Calculated properties

## Sc$_{2}$Ta$_{2}$GaAs (space group F222), (110) surface, 6.8 Å thick film
r2SCAN+D3(BJ) results
remark: doubtful: it includes the strain energy of another functional's geometry
surface energy: 2.3 J/m2

## Heusler compound CrRu$_{2}$Si, (110) surface, 4.1 Å thick film
PET-OMat-S (machine-learned potential) results
remark: not the ground state
surface energy: 2.4 J/m2

## Mg2SnSiN4 (space group I-4), (100) surface, 4.7 Å film
optB88-vdW results
remark: doubtful: it includes the strain energy of another functional's geometry
surface energy: 1.7 J/m2

## ditantalum pentoxide (Ta$_{2}$O$_{5}$) (space group Pmmn), (010) surface, 13.0 Å thick film
GGA-PBEsol results
surface energy: 0.7 J/m2

## metallic silver (Ag) (space group Fm-3m), (111) surface, 12.0 Å thick film
WC results
remark: doubtful: it includes the strain energy of another functional's geometry
surface energy: 1.0 J/m2
measured: Ag (Fm-3m): mean surface energy = 1.14 J/m²

## Ta$_{2}$TiC$_{3}$ (space group Immm), (001) surface, 9.4 Å thick film
GGA-PBE results
surface energy: 3.7 J/m2

## Pt2Mo-type MoNi$_{2}$, (001) surface, 7.6 Å thick film
GGA-PBE results
remark: doubtful: it includes the strain energy of another functional's geometry
surface energy: 2.5 J/m2

## orthorhombic lanthanum orthotantalate, (010) surface, 22.5 Å thick film
GGA-PBE results
surface energy: 0.7 J/m2

## NbAs (space group I41md), (100) surface, 8.6 Å film
rSCAN results
remark: doubtful: it includes the strain energy of another functional's geometry
surface energy: 2.4 J/m2

## GaVC2 (space group P3m1), (11-20) surface, 8.4 Å film
SevenNet-l3i5 (machine-learned potential) results
surface energy: 1.1 J/m2

## NbCo$_{2}$Al (space group P4/mmm), (110) surface, 5.9 Å thick film
r2SCAN meta-GGA results
surface energy: 2.5 J/m2

## InBP2 (space group P3m1), (11-20) surface, 7.2 Å film
optB86b-vdW results
remark: doubtful: it includes the strain energy of another functional's geometry
surface energy: 0.2 J/m2

## NaAlSSe (space group R3m), (11-20) surface, 5.4 Å film
GGA-PBE results
remark: doubtful: it includes the strain energy of another functional's geometry
surface energy: 0.4 J/m2

## AgCuNiSn (space group F-43m), (110) surface, 8.9 Å thick film
DFT-LDA results
remark: doubtful: it includes the strain energy of another functional's geometry
surface energy: 1.2 J/m2

## CaPd$_{2}$As$_{2}$ (space group I4/mmm), (100) surface, 8.6 Å thick film
vdW-DF results
remark: doubtful: it includes the strain energy of another functional's geometry
surface energy: 0.8 J/m2

## iron monoboride (FeB) (space group Cmcm), (001) surface, 7.4 Å thick film
DFT-LDA results
remark: doubtful: it includes the strain energy of another functional's geometry
surface energy: 3.7 J/m2

## face-centered cubic caesium, (110) surface, 16.1 Å thick film
PBE+D3(BJ) results
remark: doubtful: it includes the strain energy of another functional's geometry
surface energy: 0.1 J/m2

## PbCd$_{4}$S$_{5}$ (space group C2/m), (010) surface, 3.9 Å thick film
WC results
surface energy: 0.5 J/m2

## O3-sodium cobalt oxide, (11-20) surface, 4.4 Å thick film
PET-OMAD-S (machine-learned potential) results
surface energy: 1.7 J/m2

## zinc metasilicate (ZnSiO$_{3}$) (space group C2/m), (100) surface, 14.9 Å thick film
GGA-PBE results
surface energy: 1.4 J/m2

## NaCl-type scandium monobismuthide, (110) surface, 10.5 Å thick film
revPBE results
remark: doubtful: it includes the strain energy of another functional's geometry
surface energy: 0.8 J/m2

## C16 Al$_{2}$Cu, (101) surface, 9.5 Å thick film
GGA-PBEsol results
remark: doubtful: it includes the strain energy of another functional's geometry
surface energy: 1.3 J/m2

## TiCo2Al (space group P4/mmm), (110) surface, 8.3 Å film
MACE-MPA-0 (machine-learned potential) results
surface energy: 1.9 J/m2

## antifluorite Li2Se (space group Fm-3m), (110) surface, 12.8 Å film
RPBE results
remark: doubtful: it includes the strain energy of another functional's geometry
surface energy: 0.4 J/m2